First-principles data

compound	space group	case	theory	remark	result
orthorhombic Ba3ThSe7	Imm2	at 600 K	r2SCAN+rVV10	-	cubic-to-harmonic force ratio in percent at classical thermal displacements 30; four-phonon percentage of the total scattering rate of heat-carrying phonons 13; percentage contribution of tunneling to thermal conductivity 21
hexagonal Ba3(BO3)P	P6_3/mmc	-	DFT (r2SCAN)	-	root-mean-square displacement of Ba along one axis at 0 K 0.040 Å; root-mean-square displacement of B along one axis at 0 K 0.055 Å; root-mean-square displacement of P along one axis at 0 K 0.060 Å; root-mean-square displacement of O along one axis at 0 K 0.063 Å
cubic Ba2MgIrO6	Fm-3m	at 600 K	DFT (r2SCAN)	-	frequency at which the normalised accumulated lattice thermal conductivity for 100 nm crystallites reaches 50% 80 1/cm; frequency at which the normalised accumulated lattice thermal conductivity for 100 nm crystallites reaches 90% 200 1/cm
monoclinic Na2AgF4	P2_1/c	-	r2SCAN and HSE06	-	wavenumber of the most intense infrared band 409 1/cm; maximum IR mode intensity 258 km/mol; ΣI_IR 1120 km/mol; highest LO frequency of the IR-active modes 496 1/cm
alpha-hafnium oxyphosphate	C2/m	-	DFT (r2SCAN)	-	wavenumber of the most intense infrared band 1034 1/cm; maximum IR mode intensity 2084 km/mol; ΣI_IR 13643 km/mol; highest LO frequency of the IR-active modes 1264 1/cm
Sr2Ag2NiO2Se2	I4/mmm	-	r2SCAN and PBEsol+U	-	high-frequency dielectric constant 7.93; refractive index n 2.82; birefringence Δn 0.176; reflectance in the transparent region below the gap 0.226; electronic part of the polarisability (αel) 27.1 Å³ per formula unit; highest LO frequency of the IR-active modes 464 1/cm
InGaSe3	Cmc21	-	r2SCAN+rVV10 and r2SCAN	-	stiffness coefficient c44 2.2 GPa; stiffness coefficient c55 26.1 GPa; stiffness coefficient c66 13.8 GPa
orthorhombic Tb3WB7	Cmcm	-	r2SCAN + spin-orbit coupling	The undoped crystal's own electrons and holes change the coefficient by 10 μV/K or more up to 10²¹ per cm³ at 300 K, up to 10²¹ at 600 K and up to 10²¹ at 900 K, and the second set's often at heavier doping and lower temperature too. Those values, of which some even have their sign reversed, hang on the overlap, and on giving electrons and holes the same relaxation time. r2SCAN can close a real gap. In the DFT code and without spin-orbit coupling, HSE06 gives these bands no gap	conductivity-to-relaxation-time ratio (undoped, a direction, 300 K) 50 ×10¹⁸ per Ω m s; conductivity-to-relaxation-time ratio (undoped, a direction, 600 K) 67 ×10¹⁸ per Ω m s; conductivity-to-relaxation-time ratio (undoped, a direction, 900 K) 84 ×10¹⁸ per Ω m s; intrinsic σ/τ along b at 300 K 32 ×10¹⁸ per Ω m s; intrinsic σ/τ along b at 600 K 40 ×10¹⁸ per Ω m s; intrinsic σ/τ along b at 900 K 45 ×10¹⁸ per Ω m s
zero-dimensional perovskite tetracesium lead hexabromide	-	-	r2SCAN+rVV10	-	phonon contribution to the Helmholtz free energy (T = 50 K) 10 meV per atom; phonon contribution to the Helmholtz free energy (T = 100 K) -2 meV per atom; phonon contribution to the Helmholtz free energy (T = 200 K) -42 meV per atom; phonon contribution to the Helmholtz free energy (T = 298 K) -93 meV per atom; phonon contribution to the Helmholtz free energy (T = 600 K) -297 meV per atom; phonon contribution to the Helmholtz free energy (T = 1000 K) -628 meV per atom
orthorhombic VPd2	Immm	at 600 K	DFT (r2SCAN)	-	median speed of heat-carrying phonons along the lowest-κ direction 2.0 km s⁻¹; median lifetime of heat-carrying phonons along the direction of lowest thermal conductivity 3.6 ps
La2TiVO6	P21/c	-	r2SCAN+U	-	rms displacement of La along the a axis at 298 K 0.074 Å; rms displacement of La along the b axis at 298 K 0.076 Å; rms displacement of La along c at 298 K 0.073 Å; rms displacement of Ti along the a axis at 298 K 0.061 Å; rms displacement of Ti along the b axis at 298 K 0.063 Å; rms displacement of Ti along c at 298 K 0.060 Å
rhombohedral Na4BiIn3S8	R-3m	-	DFT (r2SCAN)	-	highest phonon frequency ω_max 312 1/cm; highest zone-center longitudinal optical phonon frequency 312 1/cm; average phonon frequency 170 1/cm; first-moment Debye temperature 325 K; largest gap in the vibrational density of states (VDOS) 0 1/cm; zero-point vibrational energy 31.5 meV per atom
orthorhombic MoRu3	Pmm2	-	DFT (r2SCAN)	-	highest phonon frequency ω_max 267 1/cm; average phonon frequency 180 1/cm; first-moment Debye temperature 346 K; largest gap in the vibrational density of states (VDOS) 0 1/cm; zero-point vibrational energy 33.5 meV per atom; specific heat at constant volume at 298 K 0.234 J/g·K
orthorhombic BaSnOTe	Pnma	-	r2SCAN+rVV10	-	root-mean-square displacement of Ba along one axis at 0 K 0.040 Å; root-mean-square displacement of Sn along one axis at 0 K 0.043 Å; root-mean-square displacement of O along one axis at 0 K 0.062 Å; root-mean-square displacement of Te along one axis at 0 K 0.043 Å
monoclinic Li2SnSe3	Cc	-	r2SCAN+rVV10	-	closest Sn–Se contact distance 2.48 Å; closest Li–Se contact distance 2.49 Å
VIr3	Pm-3m	-	DFT (r2SCAN)	-	average phonon frequency of the V atoms 210 1/cm; average phonon frequency of the Ir atoms 144 1/cm